Mg hopping along the Cu/TiN coincidence interface (Cu(111) ∥ TiN(111), N-terminated), periodic interface cell with 4:3 surface cells, 30° between the lattices, TiN strain -2.4% × -2.4%; r²SCAN (remark: this method missed its lab check; an idealized interface); E_segr vs the solute in its ground-state site in bulk Cu (<0 = bound) -1.10 eV
Sc(N(CH3)2)3 adsorbed on Al/Sc-terminated Al3Sc(111) precovered with 5.4 C2H5 per nm², 2.03 nm² cell; RPBE//rev-vdW-DF2 (remark: the same calculation in rev-vdW-DF2 missed its lab check on clean surfaces; it binds differently on the clean surface); weakening of adsorption relative to the clean surface (positive if weaker) 1.09 eV
wurtzite gallium nitride (P6₃mc), phosphorus on the nitrogen site paired with iron on the gallium site (P_N–Fe_Ga), charge +1, spin 2, about C3v symmetry, nucleus: P with 1 Fe at 2.22 Å and 3 Ga at 2.26 Å, part of the defect, 2.22 Å from the atom with the most spin; HSE (remark: may be spin-contaminated; the isotropic part lacks core polarization); isotropic hfcc a(³¹P) 3.70 MHz; ³¹P anisotropic hyperfine coupling constant b (A∥ = a + 2b) -25.7 MHz
hydroxylated wurtzite ZnO(0001), with 5.6 bridging OH per nm², N atom (in C4H12InN2; bonded to 2 C and In) of the adsorbed product of the step O-H* + In(NMe2)3 → O-In(NMe2)2* + HNMe2, coverage 0.92 per nm²; r2SCAN ΔSCF on r2SCAN+rVV10 geometries (remark: its lab check passed, but had no case like this; the slab has an unscreened polarization field; the slab's own field lowers the top's lines by roughly 0.2 eV against the substrate's; the product may have lower forms); N 1s core-level binding energy (CLBE, from the surface's pre-adsorption vacuum level, aligned to one measured peak) 400.45 eV
defective rutile TiO₂ with 4 Ti substituted by V and 1 additional Ti atom removed in a cell of 16 formula units, stress-free C2 phase, most stable arrangement tested, ideal rutile frame with a ≤ b, single-domain state at fixed strain and 0 K; DFT-LDA (remark: the same calculation in r2SCAN+rVV10 missed its lab check; a very soft mode makes the permittivity uncertain along one axis; functionals disagree on how polar it is; the cell is polar, so this may be a frozen ferroelectric's response; undoped rutile TiO2 comes out much too soft); Tr(ε_static)/3 293; ε_a(0) 351; total (electronic + ionic) dielectric constant along b 351; c-axis static κ 177
polar orthorhombic (Pca21) HfO₂ with Al on 6.25% of the cation sites and H on 3.12% of the anion sites, σ = 0, Hf₃₀Al₂O₆₂H₂ SQS (one configuration), homogeneous P reversal through Pbcm, O anions traversing the metal planes; r2SCAN+rVV10; mean anion displacement relative to the cations 0.738 Å; effective charge per anion over the polarization reversal path -2.04 e
gas-phase silylation Cu(dmap)2 + SiHCl3 → Cu(SiCl3)(dmap) + Hdmap, Hdmap: 1-dimethylamino-2-propanol, dmap: 1-dimethylamino-2-propoxide; transition-state theory with Eckart tunneling on ωB97M-V//ωB97X-D3(BJ) (remark: not checked against measurements); log10 of the bimolecular rate constant in cm³/(molecule·s) at 100 °C (high-pressure limit) -19.5; log10 of the bimolecular rate constant in cm³/(molecule·s) at 200 °C (high-pressure limit) -18.8; log10 of the bimolecular rate constant in cm³/(molecule·s) at 300 °C (high-pressure limit) -18.3; log10 of the bimolecular rate constant in cm³/(molecule·s) at 400 °C (high-pressure limit) -18.0
reaction of H₃O⁺(aq) with the SiGe model cluster Ge(SiH₃)₂(OH)-SiH₃ that hydrolyzes the Ge–Si bond, reactants plus 3 explicit H2O, etchant conc. 1 M, direct non-adduct route; r2SCAN-D4/SMD//B3LYP-D4 (remark: this method missed its lab check; the change with temperature is unreliable; probably too high, as the hydronium must stay beside the bond; ωB97M-V's barriers for Ge and SiGe are far above those from measured etch rates); log₁₀(k_TST/s⁻¹) per bond (80 °C, [etchant] = 1 M) -14.5; log₁₀(k_TST/s⁻¹) per bond (160 °C, [etchant] = 1 M) -11.2
clean AlN(10-10), surface Al atom (bonded to 3 N, and to N of the adsorbate; level with the adsorbate-free surface's top heavy atom) beside reacted SiH3(NiPr2) (split into C6H16NSi (on Al and N) and H (on Al)), adsorbed at a surface density of 1.08 × 10¹⁴ per cm²; HSE06 ΔSCF on r2SCAN+rVV10 geometries (remark: its lab check passed, but had no case like this; other products may be lower); Al 2p3/2 core-level shift with respect to the substrate line 0.39 eV
RuSi (ruthenium monosilicide) (Pm-3m), chromium diffusion via vacancies, Ru-site substitutional–vacancy pair, vacancy also on the Ru site; r²SCAN (remark: this method missed its lab check; may not be converged with the cell's size; an upper bound; sensitive to the numerical settings); diffusion activation energy at constant vacancy concentration 3.89 eV
amorphous indium gallium oxide with an atomic In:Ga ratio of 1:2, O atom (of a hydroxyl; neighbours Ga at 1.91 Å (which has 4 O), In at 2.29 Å (6 O), In at 2.33 Å (6 O); H at 0.991 Å; 0.99 Å from the defect) at interstitial H (charge +1; as a hydroxyl; nearest metals Ga at 2.4 Å, Ga at 2.5 Å, In at 2.5 Å, Ga at 2.6 Å and In at 2.8 Å), spectrum broadened by 1 eV, photon energies calibrated using the experimental ZnO peak; r2SCAN with half a core hole (remark: not checked against measurements; a learned potential made the glass); absolute height of the 1st of 2 peaks in the oxygen K-edge absorption spectrum 0.93 Mb; O K-edge absorption cross section at the 2nd of 2 peaks 1.49 Mb
H-passivated Si(110) surface with one H per top-layer Si, ordered monolayer of the alkyne C20H38 (Si-H* + R-C≡CH → Si-CH=CHR*, R = octadecyl), 3.19 molecules/nm², 2 per cell; optB88-vdW on rev-vdW-DF2 geometries (remark: this kind of calculation missed its lab check; such changes were mostly too negative); ΔΦ (vacuum level shift, no band bending) -0.75 eV
O vacancy in the near-interface region of crystalline monoclinic HfO₂(001) on amorphous SiO₂, m-HfO₂ side of interface 1, defect-interface separation 2.5 Å; TASK (remark: one site in one model; a metastable level in HSE06; the same calculation in HSE06 missed its lab check); CTL (+2/+1) relative to the m-HfO₂ VBM 3.42 eV; CTL (+1/0) relative to the m-HfO₂ VBM 3.27 eV
amorphous indium gallium oxide with an atomic In:Ga ratio of 3:1, O atom (bonded to 3 In and 1 Ga; 3.79 Å from the defect) at interstitial H (charge -1; as a hydroxyl; nearest metals Ga at 2.3 Å, Ga at 2.4 Å, In at 2.8 Å, In at 3.0 Å and In at 3.1 Å); r²SCAN (remark: not checked against measurements; a learned potential made the glass; it may ionize in a larger cell; metals trap two of the electrons, and in HSE06 such forms are almost never as stable as charge +1; without the cell's charged background, about 0.2 eV higher per unit of positive charge; with the core hole its sign may differ); O 1s BE shift (initial state only) vs. mean O BE of the defect-free film 0.12 eV; initial-state O 1s core-level shift (CLS) from the same atom's binding energy in the pristine structure -0.02 eV
reaction HfHCp(NH)Cl* → HfCp(NH)Cl* + H* on Hf/N-terminated HfN(100); r2SCAN+rVV10//rev-vdW-DF2 (remark: the same calculation in rev-vdW-DF2 missed its lab check); forward activation barrier from the adsorbed reactant 0.76 eV
amorphous In-Zn oxide (In:Zn = 5:1), In atom (bonded to 5 O; to 6 O without the defect; 2.96 Å from the defect) at an O vacancy (charge +2; the missing O was bonded to 4 In; nearest metals In at 1.8 Å, In at 2.4 Å, In at 2.9 Å, In at 3.0 Å and Zn at 3.2 Å); r²SCAN (remark: such values missed their lab check, which had only other elements; a learned potential made the glass); C_Q(¹¹⁵In) 163 MHz; quadrupole asymmetry parameter η 0.81
zircon (ZrSiO₄), silicon vacancy defect (Vac_Si), spin state with total moment 0 μB for defect charge -2 and 1 μB for defect charge -3, metastable form of the defect at charge -3; HISS (remark: one charge is never the lowest (negative U); this method missed its lab check); (-2/-3) charge transition level above the VBM 6.47 eV; (-2/-3) charge transition level below the CBM 0.94 eV
non-crystalline CaMgSi₂O₆, reaction Ca-O + NH3 → Ca-NH2 + H-O of one molecule with one Ca-O bond, at a representative 2.41 Å Ca–O bond, with the attacked Ca coordinated by 7 O, and the leaving O by 1 Si and 3 Ca at 98°, 101° and 161° to that bond; r2SCAN+rVV10 (remark: this method missed its lab check on reaction energies; a learned potential made the glass; other bonds change too; the search is unsure in glasses with a metal; the attacked bond doesn't fully break; includes a lasting rearrangement of the glass); overall reaction energy from the free gas molecule and guest-free glass to the product (negative if downhill) 1.31 eV
RuF4 adsorbed on Al/Ru-terminated RuAl(110); r2SCAN+rVV10//rev-vdW-DF2 (remark: the same calculation in rev-vdW-DF2 missed its lab check on binding energies; the energy of spin polarization is rev-vdW-DF2's; some starts fell apart, so it may be short-lived; the slab's lower magnetic state isn't used); G_ads (harmonic), 10 Pa, 200 °C -3.63 eV; G_ads (harmonic), 10 Pa, 300 °C -3.33 eV; G_ads (harmonic), 10 Pa, 400 °C -3.04 eV
MgZnO2 (Pmc21), Cr on Mg's site, an ordered alloy; DD-RSH-CAM; distance between Cr and its nearest neighbor O in the +2 charge state 1.76 Å; off-centre displacement of the Cr atom at charge +2 0.01 Å; distance between Cr and its nearest neighbor O in the +1 charge state 1.88 Å; off-centre displacement of the Cr atom at charge +1 0.06 Å; distance between Cr and its nearest neighbor O in the 0 charge state 1.98 Å; off-centre displacement of the Cr atom at charge 0 0.02 Å
amorphous indium zinc oxide with an atomic In:Zn ratio of 1:5, O atom (bonded to 1 In and 2 Zn; 3.53 Å from the defect) at an O vacancy (charge +2; the missing O was bonded to 1 In and 3 Zn; nearest metals Zn at 1.7 Å, Zn at 1.9 Å, Zn at 2.5 Å, In at 2.7 Å and Zn at 3.3 Å); HSE06 on r2SCAN geometries (remark: such values missed their lab check; a learned potential made the glass; includes a lasting rearrangement of the glass); ¹⁷O quadrupolar coupling constant C_Q -3.17 MHz
oxidative addition reaction Rh(Me-amd)(CO)₂(g) + CH₃OH(g) → RhH(Me-amd)(CH₃O)(CO)₂(g), Me-amd: N,N'-dimethylacetamidinate; transition-state theory with Eckart tunneling on ωB97M-V//ωB97X-D3(BJ) (remark: this method missed its lab check on rates; may be far slower at low pressure); log10 of the bimolecular rate constant in cm³/(molecule·s) at 100 °C (high-pressure limit) -39.2; log10 of the bimolecular rate constant in cm³/(molecule·s) at 200 °C (high-pressure limit) -34.1; log10 of the bimolecular rate constant in cm³/(molecule·s) at 300 °C (high-pressure limit) -30.7; log10 of the bimolecular rate constant in cm³/(molecule·s) at 400 °C (high-pressure limit) -28.2
exchange reaction TaH₃Cl₂(g) + SiH₄(g) → TaH₄Cl(g) + SiH₃Cl(g); ωB97M-V//ωB97X-D3(BJ) (remark: not checked against measurements; the saddle lies below the separated products); Δ‡H at 298 K (singlet PES, referenced to separated reactants) 80.0 kJ/mol
monoclinic hafnium oxide (P2₁/c), zirconium on the hafnium site paired with tin on the hafnium site (Zr_Hf–Sn_Hf), q = -2; r²SCAN (remark: such values missed their lab check); O 1s initial-state CLS (binding-energy scale, perfect-crystal reference) of one atom at a distance of 3.0 Å from the defect centre -0.43 eV; O 1s initial-state CLS (binding-energy scale, perfect-crystal reference) of one atom at a distance of 3.2 Å from the defect centre -0.85 eV; O 1s initial-state CLS (binding-energy scale, perfect-crystal reference) of one atom at a distance of 3.5 Å from the defect centre -0.81 eV; O 1s initial-state CLS (binding-energy scale, perfect-crystal reference) of one atom at a distance of 3.8 Å from the defect centre -0.31 eV; O 1s initial-state CLS (binding-energy scale, perfect-crystal reference) of one atom at a distance of 4.0 Å from the defect centre -0.76 eV; O 1s initial-state CLS (binding-energy scale, perfect-crystal reference) of one atom at a distance of 4.1 Å from the defect centre -0.30 eV